Calculated properties

Calculations on Ti₆NiPd in Pm3̄ with DFT-r2SCAN yield an energy of formation of -0.26 eV/atom.
With DFT-PBEsol, we obtain for Hf₆O₁₁(CO₃) in P1̄ a bulk modulus of 115 GPa.
Calculations on CdZn₃In₂Al₂As₄S₄ in P1 with DFT (LDA) yield an energy of formation of -0.54 eV/atom.
With r2SCAN+rVV10, we obtain for a (031) slab of Li₅MgSbSe₂ in Imm2 a surface energy of 0.44 J/m2.
Calculations on Sr₃BSbN₂ in P2₁2₁2₁ with r2SCAN+rVV10 yield a density of 4.26 g/cm³, an energy above competing phases of 64 meV/atom and a cohesive energy of 4.75 eV/atom.
With DFT-r2SCAN, we obtain for Pr2Si2S7 in P-1 (remark: 4f levels left out) a calculated least direct gap of 2.52 eV.
With a learned potential, on slabs that it relaxed and DFT didn't, we obtain for Ti₂Nb₂N₅ in Cmcm a mean surface energy of the equilibrium shape, from slabs that a learned potential relaxed and DFT didn't of 1.53 J/m², a share of the equilibrium shape on its main form of face, from slabs that a learned potential relaxed and DFT didn't of 38 %, a flatness of the equilibrium shape, from slabs that a learned potential relaxed and DFT didn't of 1.22, an elongation of the equilibrium shape, from slabs that a learned potential relaxed and DFT didn't of 1.1 and a sphericity of the equilibrium shape, from slabs that a learned potential relaxed and DFT didn't of 0.81.
Calculations on Nb₂N₃ in P4̄m2 with DFT-PBEsol yield a net moment of 0.00 μB/atom.
Calculations on SnGe₃O₈ in Cmmm with DFT-r2SCAN yield a shear modulus of 131 GPa and a Young's modulus of 331 GPa.
With r2SCAN+rVV10, we obtain for K₄Na₁₄Ba₉O₁₈ in C2/m a density of 4.19 g/cm³, an energy above competing phases of 24 meV/atom and a cohesive energy of 3.94 eV/atom.
Calculations on GaAsO₄ in P2/c with DFT-r2SCAN yield a bulk modulus of 29 GPa.
Calculations on a neutral missing N atom (VN) in Hf₂GaN in P6₃/mmc with DFT-r2SCAN yield a change of the net moment by a vacancy of 0.00 μB.